MgCu2-type SrAl2 (Fd-3m) / GGA-PBE (remark: doubtful) / D(E) averaged from about 0.2 eV below to about 0.2 eV above E_F: 0.493 states/eV per atom
InGa (C2/m) / GGA-PBE / D(E) averaged from about 0.2 eV below to about 0.2 eV above E_F: 0.422 states/eV per atom / Fermi velocity averaged over the Fermi surface: 13.53 10⁵ m/s